Simulation summary

According to r²SCAN, Y2FeAlC [P4/mmm] has a perceptual lightness L* of 79, a CIELAB red-green coordinate a* of -4, a yellowness (b*) of 4 and a CIELAB chroma of 5. At the r²SCAN level, Ag₈Te [I4/mmm] shows a perceptual lightness L* of 83, a CIELAB red-green coordinate a* of 5, a yellowness (b*) of 6 and a CIELAB chroma of 7. At the r²SCAN level, Rh₄Ge₃Si [Pm] shows a perceptual lightness L* of 76, a CIELAB red-green coordinate a* of -3, a yellowness (b*) of 0.00 and a CIELAB chroma of 3. At the r²SCAN level, IrZn₂Ga [P6₃/mmc] shows a perceptual lightness L* of 72, a CIELAB red-green coordinate a* of -2, a yellowness (b*) of -1 and a CIELAB chroma of 2. At the r²SCAN level, Zr6As2S [C2/m] shows a perceptual lightness L* of 77, a CIELAB red-green coordinate a* of -1, a yellowness (b*) of 3 and a CIELAB chroma of 3. At the r²SCAN level, V5WMo2 [Pbam] shows a perceptual lightness L* of 82, a CIELAB red-green coordinate a* of 1, a yellowness (b*) of 2 and a CIELAB chroma of 3. At the r²SCAN level, Ba₂Au₄Ga₃Al [P-4m2] shows a perceptual lightness L* of 85, a CIELAB red-green coordinate a* of -2, a yellowness (b*) of 5 and a CIELAB chroma of 5. According to r²SCAN, GeNb₃S₆ [P6₃/mcm] has a perceptual lightness L* of 70, a CIELAB red-green coordinate a* of -2, a yellowness (b*) of 2 and a CIELAB chroma of 3. According to r²SCAN, SrIr₂Ga₂ [Fddd] has a perceptual lightness L* of 72, a CIELAB red-green coordinate a* of 1, a yellowness (b*) of -3 and a CIELAB chroma of 3. At the r²SCAN level, Sc₂TaAg [P4/mmm] shows a perceptual lightness L* of 80, a CIELAB red-green coordinate a* of -3, a yellowness (b*) of 7 and a CIELAB chroma of 7. According to r²SCAN, Y₂Ir₂Ga [C2/c] has a perceptual lightness L* of 74, a CIELAB red-green coordinate a* of 1, a yellowness (b*) of 1 and a CIELAB chroma of 2. At the r²SCAN level, Ti₆NbIr₅ [Cmmm] shows a perceptual lightness L* of 83, a CIELAB red-green coordinate a* of -1, a yellowness (b*) of 8 and a CIELAB chroma of 8.